First-principles data

| Compound | Space group | Case | Functional | Result |
|---|---|---|---|---|
| tetragonal BiFO<sub>2</sub>Zn | P4mm | - | r²SCAN+D4 | volume 14.3 Å³/atom |
| monoclinic O<sub>24</sub>SiSr<sub>23</sub> | Cm | neutral vacant Sr site, Sr-rich | r2SCAN | defect formation energy 0.55 eV |